DFT results

r2SCAN molecular dynamics predicts that the recoil ejection of SiCl from the surface of Si(111), with one H on each top Si atom, then modified (H replaced by Cl: 5.2 per nm²) (kick along the outward normal to the group SiCl as a whole, which has 3 Si-Si bonds to the surface and whose Si lies 2.07 Å below the highest atom, 1.15 nm² cell at 0 K, one trajectory after a recoil of 8.998 eV) has a rise of the SiCl (at 9.94 fs) of 0.51 Å, a rise of the SiCl (at 20.82 fs) of 1.02 Å, a rise of the SiCl (at 35.24 fs) of 1.56 Å, a rise of the SiCl (at 50.64 fs) of 2.01 Å, a rise of the SiCl (at 72.64 fs) of 2.52 Å and a rise of the SiCl (at 99.04 fs) of 3.01 Å.